Calculated properties

PBE+D3(BJ) predicts that a free-standing 2D crystal of ordered Mg0.5Zn0.5Br2 [C2/m] (2-layer-thick film) has an E_vac − E_VBM of 7.1 eV.
LAK predicts that the (110) facet of B1 aluminum nitride (slab thickness = 15.7 Å) has an E_vac − E_VBM of 4.7 eV. In the lab, AlN (P63mc) shows an ionisation energy of 9.5 eV (air-exposed epitaxial film, unchanged after sputter and anneal, synchrotron ARUPS).
LDA predicts that the (100) facet of LaAlO3 (lanthanum aluminum oxide) [I4/mcm] (slab thickness = 5.4 Å) has an E_vac − E_VBM of 6.1 eV.
LDA gives the (010) facet of ordered Mg0.5Zn0.5O [Cm] (slab thickness = 6.5 Å) an E_vac − E_VBM of 5.9 eV.
GGA-PBEsol predicts that the (11-20) facet of AuInTe2 [P3m1] (slab thickness = 4.5 Å) has an E_vac − E_VBM of 5.3 eV.
AM05 gives a free-standing 2D crystal of ordered Mo0.5W0.5S2 [C2/m] (2-layer-thick film) an E_vac − E_VBM of 5.4 eV.
GGA-PBE gives the (11-20) facet of In2AlAs3 [P3m1] (slab thickness = 4.3 Å) an E_vac − E_VBM of 5.3 eV.
r²SCAN predicts that the (11-20) facet of K2PtC2 [P-3m1] (slab thickness = 7.6 Å) has an E_vac − E_VBM of 2.6 eV.
HSE06@PBE predicts that a neutral Bi-on-Sb antisite defect (Bi_{Sb}) in a sheet of BiSbTe3 (20-atom simulation cell) has an E_vac − E_VBM of 5.3 eV.
r2SCAN+D3(BJ) predicts that a free-standing 2D crystal of ordered SnS0.5Se1.5 [P21/m] (2-layer-thick film) has an E_vac − E_VBM of 6.3 eV.
PBE+D3(BJ) gives a sheet of orthorhombic SiP [Cmc21] (1 layer) an E_vac − E_VBM of 5.8 eV.
GGA-PBEsol gives the (110) facet of zinc blende cadmium(II) sulfide (slab thickness = 12.5 Å) an E_vac − E_VBM of 6.0 eV. Experiment gives CdS (phase not stated) an ionisation energy of 6.7 eV (single crystal, (110) face, 1x1 surface).
GGA-PBEsol gives a Se-for-N substitution (Se_{N}) in a sheet of BN (boron nitride) (1 of 16 replaced) (remark: doubtful) an E_vac − E_VBM of 3.2 eV.
r2SCAN+D3(BJ) gives a sheet of Hf2ZrS4Se2 [C2/m] (1 layer) an E_vac − E_VBM of 6.3 eV.
PBEsol+D3(BJ) gives a free-standing 2D crystal of Sb2STe2 [R3m] (2-layer-thick film) (remark: doubtful) an E_vac − E_VBM of 4.1 eV.
GGA-PBE predicts that the (110) facet of ordered Hf0.5Ti0.5O2 [Pmc21] (slab thickness = 7.1 Å) has an E_vac − E_VBM of 7.5 eV.
PBE+D3(BJ) predicts that a free-standing 2D crystal of ordered In0.75Ga0.25Se [Pm] (1L) (remark: doubtful) has an E_vac − E_VBM of 6.0 eV.
HSE06@PBE predicts that the (110) surface of CsCl-type CsI [Pm-3m] (13.2 Å film) has an E_vac − E_VBM of 5.6 eV. Experiment gives CsI (Pm-3m) an ionisation energy of 6.4 eV (photoemission threshold).
HSE06@PBE predicts that the (11-20) facet of Li2HCl [R-3m] (slab thickness = 11.6 Å) has an E_vac − E_VBM of 6.1 eV.
AM05 gives the (100) surface of HfO2 [P42/nmc] (5.4 Å film) an E_vac − E_VBM of 4.4 eV.
GGA-PBE gives the (100) surface of Ga2PSb [Pmn21] (6.2 Å film) an E_vac − E_VBM of 5.2 eV.
LDA predicts that the (11-20) facet of ordered In0.5Al0.5As0.5Sb0.5 [R3m] (slab thickness = 3.9 Å) has an E_vac − E_VBM of 5.0 eV.
GGA-PBEsol gives the (110) surface of Pb6S5Se [P2/m] (11.1 Å film) an E_vac − E_VBM of 4.9 eV.
rev-vdW-DF2 predicts that a free-standing 2D crystal of ordered PbSn0.5Ge0.5S2 [Pm] (1L) (remark: doubtful) has an E_vac − E_VBM of 3.9 eV.